First-principles data

crystal, space group, theory, wavelength at the reflectance minimum [nm], reflectance at the local minimum of the reflection spectrum [%]
Ba2NiPt6Si, R-3m, r2SCAN, 580, 52